First-principles data

Compound & Space group & Case & Method & Remark & Electron affinity (EA) [eV] & expt. \\
\hline
hexagonal zinc monoselenide & - & (10-10)-oriented surface, t_film = 10.3 Å & HSEsol & - & 3.57 & ZnSe (F-43m): electron affinity 4.09 eV (300 K) \\
scandium sesquioxide & C2/m & (1 0 0)-oriented surface, t_film = 16.9 Å & DFT (PBEsol) & - & 2.79 & - \\
Hf2SnS3Se3 & Cm & 2D sheet, 2 layers thick & PBE0@PBE & - & 4.93 & - \\
HfTiN2Cl2 & Pmm2 & 2D sheet, 1L nanosheet & DFT-LDA & doubtful & 5.31 & - \\
Sn2SiGe3 & P3m1 & (11-20)-oriented surface, 8.4 Å film with H-terminated surfaces & DFT (PBEsol) & - & 3.62 & - \\
chromic chloride & - & 2D sheet & r2SCAN meta-GGA & doubtful & 5.19 & - \\
Li2TaNbO6 & R-3 & (11-20)-oriented surface, t_film = 5.2 Å & DFT (PBE) & - & 3.02 & - \\
MoS2 & - & sheet & HSE06@PBE & - & 3.87 & - \\
ilmenite cadmium metastannate & R-3 & (11-20)-oriented surface, t_film = 11.0 Å & DFT (PBE) & - & 5.68 & - \\
Y2Sc3N5 & - & slab model of the (100) surface, ~10 Å slab cut parallel to the {211} planes of the cubic parent structure & DFT (PBEsol) & - & 2.81 & - \\
Sn2PbS3 & P-3m1 & (10-10)-oriented surface, t_film = 10.8 Å & DFT (PBEsol) & - & 4.20 & - \\
alumotantite (aluminum orthotantalate) & - & (0 1 0)-oriented surface, t_film = 16.9 Å & PBE0@PBE & - & 2.81 & - \\
InGa5N6 & P31m & (10-10) surface, 14.6 Å film & HSE06@PBE & - & 4.15 & - \\
rutile hafnium(IV) oxide & - & (1 1 0)-oriented surface, t_film = 6.9 Å & HSE06 hybrid DFT & - & 2.94 & HfO2 (phase not stated): electron affinity 2.7 eV \\
Ga3P2As & Imm2 & (0 1 0)-oriented surface, t_film = 5.9 Å & DFT (PBE) & - & 4.83 & - \\
argutite (germanium(IV) oxide) & - & (0 0 1)-oriented surface, t_film = 4.3 Å & HSE06@PBE & - & 6.04 & - \\